## CeCr4Al8 [I4/mmm]
r²SCAN results
formation energy: -0.29 eV/atom

## SrPd2Al9 [I41/amd]
r²SCAN results
interband ε2 (0.5 eV): 140
interband ε2 (0.75 eV): 76
interband ε2 (1 eV): 57
interband ε2 (1.25 eV): 47
interband ε2 (1.5 eV): 39
interband ε2 (2 eV): 26

## MgMnWO6 [P4_2nm]
r2SCAN+U shifted to the HSE06 gap results
refractive index at long wavelengths: 2.42
electronic permittivity: 5.85
refractive index at 589 nm: 2.57
birefringence at long wavelengths: 0.093
birefringence at 589 nm: 0.094
onset of direct absorption at 1 per μm: 3.05 eV

## RhAu2Zn6 [C2/m]
r²SCAN results
interband ε2 (3 eV): 14
interband ε2 (5 eV): 6.5

## CsLaTe4 [P4/nbm]
r2SCAN+rVV10 results
bulk over shear modulus: 1.80
longitudinal sound speed: 2.96 km/s
transverse sound speed: 1.67 km/s
mean sound speed: 1.86 km/s
Debye temperature: 163 K
minimum lattice thermal conductivity: 0.30 W/(m K)

## YCoGa2 [Pnma]
r²SCAN results
nearest neighbours (Co–Ga): 2.45 Å
nearest neighbours (Y–Co): 2.90 Å

## RhPdAuSn [Pmmm]
r²SCAN results
electrons per atom (filled shells, Rh 4d): 8.5
band centre from the Fermi level (filled shells, Rh 4d): -1.98 eV
electrons per atom (filled shells, Pd 4d): 9.4
band centre from the Fermi level (filled shells, Pd 4d): -2.91 eV
electrons per atom (filled shells, Au 5d): 9.6
band centre from the Fermi level (filled shells, Au 5d): -4.70 eV

## Tl4HgPu3O12 [Im-3m]
r²SCAN results
volume: 15.9 Å³/atom

## TiTa2Nb6 [C2/m]
r²SCAN results
states at the Fermi level per eV per atom of its element (Ti 3d): 1.68
states at the Fermi level per eV per atom of its element (Ta 5d): 1.09
states at the Fermi level per eV per atom of its element (Nb 4d): 1.10

## Ca6Ag16P [Im-3m]
r²SCAN results
colour CIELAB (L*): 86
colour CIELAB (a*): 3
colour CIELAB (b*): 6
colour CIELAB (C*): 7

## C7H7N3O2S [P-1]
r2SCAN + SOC results
valence spin splitting: 0.00 meV
valence spin splitting coefficient α: 0.00 eV Å
conduction spin splitting: 0.00 meV
conduction spin splitting coefficient α: 0.00 eV Å

## PbNbF7 [P21/m]
HSE results
theoretical least direct gap: 5.99 eV
theoretical band gap with spin-orbit coupling: 5.73 eV
theoretical least direct gap with spin-orbit coupling: 5.93 eV

## C8H8NO9Pr [P-1]
r2SCAN+rVV10 results
electron mass (at 3° from a): 1.9 m_e
electron mass (at 8° from b): 5.6 m_e

## BiInAl2Se6 [C2/c]
r2SCAN+rVV10 shifted to the HSE06 gap results
refractive index at long wavelengths: 2.89
electronic permittivity: 8.36
refractive index at 589 nm: 3.45
birefringence at long wavelengths: 0.093
birefringence at 589 nm: 0.413
onset of direct absorption at 1 per μm: 2.09 eV

## BaAu2InGe [P4/nmm]
r²SCAN results
permittivity at 633 nm (ε1): -2.2
permittivity at 633 nm (ε2): 19

## NiZn3 [I4/mmm]
r²SCAN results
absorption of a small sphere in water (400 to 700 nm): 14 μm²/μm³
absorption of a small sphere in water (700 to 1350 nm): 6.4 μm²/μm³

## Ba2EuTaO6 [R-3]
r²SCAN results
mean Bader charge (Ba): 1.58 e
mean Bader charge (Eu): 2.06 e
mean Bader charge (Ta): 3.00 e
mean Bader charge (O): -1.37 e

## Mg2Zn3Ga8 [C2/m]
r²SCAN results
mean Bader charge (Mg): 1.56 e
mean Bader charge (Zn): -0.06 e
mean Bader charge (Ga): -0.37 e

## LaO(NO3) [Pmmn]
r2SCAN shifted to the HSE06 gap results
refractive index at 589 nm (along a): 1.78
refractive index at 589 nm (along b): 1.97
refractive index at 589 nm (along c): 1.98

## SrLaCo2Si2 [P4mm]
r²SCAN results
states at the Fermi level: 0.63 per eV per atom

## NaTl2InBr4 [P2/m]
r²SCAN results
r2SCAN gap without the coupling: 1.61 eV

## Y3Pd4Al2 [C2/m]
r²SCAN results
absorption of a small sphere in water (400 to 700 nm): 29 μm²/μm³
absorption of a small sphere in water (700 to 1350 nm): 5.4 μm²/μm³

## La4RhGe [C2/c]
r²SCAN results
colour CIELAB (L*): 79
colour CIELAB (a*): -1
colour CIELAB (b*): 4
colour CIELAB (C*): 4

## YTaN2 [P6_3/mmc]
r²SCAN results
states at the Fermi level: 0.023 per eV per atom